{"compound": "low-density amorphous structure of InGaZnO₄ at 5.53 grams per cubic centimetre", "system": "O atom (bonded to 1 In and 2 Ga; 3.99 Å from the defect) at an O vacancy (charge +2; the missing O was bonded to 2 In and 1 Ga; nearest metals In at 2.2 Å, Ga at 2.3 Å, In at 2.4 Å, In at 3.3 Å and Ga at 3.6 Å)", "method": "DFT (r2SCAN)", "remark": "not checked against measurements; a learned potential made the glass; without the cell's charged background, about 0.2 eV higher per unit of positive charge; with the core hole its sign may differ", "initial-state O 1s binding-energy shift (relative to its element's mean in the defect-free film) [eV]": 0.62, "initial-state O 1s binding-energy shift (relative to the same atom without the defect) [eV]": -0.13}